Co(0001) on ZrO2(001) (baddeleyite structure) by r2SCAN+rVV10 with HSE06 band edges => electron barrier 1.41 eV
YCu5/4H-SiC(0001) contact by r2SCAN with HSE06 band edges (remark: this method failed its lab check) => electron barrier 1.07 eV, hole barrier 2.07 eV
RuB2/α-Ga2O3(11-20) contact by r2SCAN with HSE06 band edges (remark: this method failed its lab check) => electron barrier 0.56 eV, hole barrier 4.07 eV
Mn5Ge3(10-10) [P63/mcm]/BeSe(110) [F-43m] contact by r2SCAN+rVV10 with HSE06 band edges (remark: this method failed a lab check: a barrier's change between two metals on one substrate) => electron barrier 1.55 eV, hole barrier 1.78 eV
TiAl(101) [P4/mmm]/CdO(100) [Fm-3m] contact by r2SCAN+rVV10 with HSE06 band edges (remark: this method failed a lab check: a barrier's change between two metals on one substrate) => electron barrier -1.17 eV, hole barrier 2.05 eV
Ta2C(10-10) [P-3m1]/Ga2O3(10-11) [R-3c] contact by r2SCAN+rVV10 with HSE06 band edges (remark: this method failed a lab check: a barrier's change between two metals on one substrate) => electron barrier 0.35 eV, hole barrier 4.29 eV
WSi2/Ge(100) contact by r2SCAN with HSE06 band edges => electron barrier 0.67 eV, hole barrier -0.02 eV
InTaO4(010) with a Pd(111) overlayer by r2SCAN+rVV10 with HSE06 band edges => electron barrier 2.39 eV
NiAl(110) [Pm-3m]/BaI2(001) [Pnma] contact by r2SCAN+rVV10 with HSE06 band edges (remark: this method failed a lab check: a barrier's change between two metals on one substrate) => electron barrier 1.77 eV, hole barrier 2.13 eV
Zr2Pd on O-terminated diamond(110) by r2SCAN with HSE06 band edges (remark: this method failed its lab check) => electron barrier 2.80 eV, hole barrier 2.49 eV
C-doped type-B NiSi2/Si(111) interface (C on Si site), 1.95×10¹⁴ per cm² by r²SCAN (remark: another sort of site lies lower; a lone dopant may differ; an idealized interface; this method failed its lab check) => electron barrier 0.68 eV, hole barrier 0.10 eV
VSb2/Si(100) contact by r2SCAN with HSE06 band edges (remark: this method failed its lab check) => electron barrier 0.54 eV, hole barrier 0.58 eV